SiO₂ on the {0001} faces of 4H-SiC, C atom (bonded to 3 Si at 1.85 to 1.94 Å and 1 Sb at 2.09 Å; bonded to the added Sb; 1.4 Å into the 4H-SiC from the interface at the Si face (0001) of 4H-SiC) at a Si dangling bond (backed by three C) with Sb in place of the Si (charge +1; spin moment 1 μB; 0.5 Å into the 4H-SiC from the interface at the Si face (0001) of 4H-SiC) in a stack by HSE06 (remark: one small model of the interface) → intrinsic-atomic-orbital (IAO) charge of C (ground state) -1.01 e